{"formula": "Fe1 Zn5", "sg": "Cm", "xc": "r²SCAN", "mean Bader basin volume V_Bader of Fe [Å3]": 13.0, "mean Bader basin volume V_Bader of Zn [Å3]": 13.6}
{"formula": "Ge1 S3 Y4", "sg": "I4/mmm", "xc": "r²SCAN", "mean Bader basin volume V_Bader of Y [Å3]": 15.5, "mean Bader basin volume V_Bader of Ge [Å3]": 32.9, "mean Bader basin volume V_Bader of S [Å3]": 27.8}
{"formula": "Nb2MoIr", "sg": "P4/mmm", "xc": "r²SCAN", "mean Bader basin volume V_Bader of Nb [Å3]": 13.5, "mean Bader basin volume V_Bader of Mo [Å3]": 17.1, "mean Bader basin volume V_Bader of Ir [Å3]": 21.4}
{"formula": "CaCrAs2O7", "sg": "P21/c", "xc": "r2SCAN+U", "mean Bader basin volume V_Bader of Ca [Å3]": 12.2, "mean Bader basin volume V_Bader of Cr [Å3]": 12.6, "mean Bader basin volume V_Bader of As [Å3]": 7.8, "mean Bader basin volume V_Bader of O [Å3]": 15.4}